We ran BEEF-vdW on Au2HfAl (Fm-3m) (compare: mixture) and found that its DFT formation energy E_form (BEEF-vdW) is -0.428 eV/atom, its formation energy uncertainty from the BEEF-vdW ensemble is 0.159 eV/atom, its ensemble uncertainty of the reaction energy for formation from the competing phases is 37 meV atom⁻¹ and its ensemble probability of stability against decomposition into its competing phases is 37 %.